Compound; Space group; Functional; Remark; Formation energy [eV per atom]
trigonal ordered Mg₀.₅Zn₀.₅S₀.₇₅Te₀.₂₅; P3m1, trigonal; DFT-PBE; -; -0.90
Ba4Y2ScAlSe10; Cm; PET-OMat-S (machine-learned potential); -; -1.82
CoNiSn8; C222; DFT-PBEsol; -; -0.14
tetragonal CdMg₆Sn; P4/mmm, tetragonal; DFT-PBE; -; -0.10
In3Ga2AlP6; P3m1; TPSS; doubtful: it includes the strain energy of another functional's geometry; -0.30
TiPt2Se6; P-3m1; SCAN; doubtful: it includes the strain energy of another functional's geometry; -0.73
CoPt2NiSi4; Pm; DFT-PBE; -; -0.59
orthorhombic Hf₃NbO₈; Cmmm, orthorhombic; DFT-PBEsol; -; -3.31
tetragonal Al₂F₉Ga; P4/mmm, tetragonal; SevenNet-l3i5 (machine-learned potential); -; -3.26
MgZn4O5; R3m; DFT-PBEsol; -; -1.85
tetragonal PbSiSn₂; P4̄m2, tetragonal; PET-MAD-S 1.6 (machine-learned potential); -; 0.19
trigonal ordered Zr₀.₅Ti₀.₅; P3̄m1, trigonal; DFT-PBEsol; -; 0.05
orthorhombic AlB₇N₈; Imm2, orthorhombic; DFT-PBEsol; doubtful: it includes the strain energy of another functional's geometry; -1.06
trigonal AlIn₂N₆Sc₃; P31m, trigonal; PET-OMat-S (machine-learned potential); -; -1.08
ZrTaSi; Pnma; SCAN; doubtful: it includes the strain energy of another functional's geometry; -0.75
cubic Al₄Fe₄Sr₃; I4̄3m, cubic; DFT-PBE; -; -0.06
orthorhombic ordered Sn₀.₅Si₀.₅C; Pmm2, orthorhombic; DFT-PBEsol; -; 0.70
orthorhombic ordered Hf₀.₇₅Ti₀.₂₅C; Cmmm, orthorhombic; DFT-r2SCAN; doubtful: it includes the strain energy of another functional's geometry; -1.11
rhombohedral CRu₄Si₃; R3, rhombohedral; DFT-r2SCAN; -; -0.22
half-Heusler GeNiTi; F4̄3m, cubic; PW91; -; -0.70
rhombohedral Al₂BiO₆Ti; R32, rhombohedral; DFT-PBEsol; doubtful: it includes the strain energy of another functional's geometry; -2.47
monoclinic As₃BiS₁₂Zr₂; Pm, monoclinic; DFT-r2SCAN; -; -0.54
tetragonal CoNiSi₄; P4/mmm, tetragonal; DFT-PBE; -; -0.45
rhombohedral C₃GeSi₃Sn; R3m, rhombohedral; DFT-r2SCAN; doubtful: it includes the strain energy of another functional's geometry; -0.02